First-principles data

## Ba3 In1 O9 Sn2 [P3̄m1]
r²SCAN results
mean atomic volume: 14.6 Å^3/atom